Simulation summary

compound & symmetry & method & volume per atom [Å^3/atom] \\
\hline
SrCaZnTeO6 & Cm & MACE-MPA-0+D3(BJ) (machine-learned potential) & 12 \\